Ba3Ir4Ge4 (I-43m, no. 217)
functional: phonons alone in PBEsol, at 300 K
electron mean free path λ (300 K): 3.4 nm

LuAuGe (P63mc)
functional: DFT (r2SCAN)
RMS Fermi velocity vF,rms: 3.42 10⁵ m/s